First-principles data

## VAu3 (I4/mmm)
BLYP results
remark: not the ground state
N(E) within ~0.2 eV of EF: 1.075 states/eV per atom
⟨vF⟩: 2.537 10⁵ m/s
spin polarisation of the electronic states near the Fermi level: 55.21 %
maximum site-projected spin moment: 2.314 μ_B

## Cu8Ag (I4/mmm)
vdW-DF-cx results
N(E) within ~0.2 eV of EF: 0.293 states/eV per atom